{"formula": "mercury zinc telluride Hg5Zn2Te7", "sg": "I-4m2", "xc": "PET-OMat-S (machine-learned potential)", "formation energy from the elements [eV/atom]": -0.24}
{"formula": "AgCu2Pt intermetallic", "sg": "Ama2", "xc": "r²SCAN", "formation energy from the elements [eV/atom]": -0.01}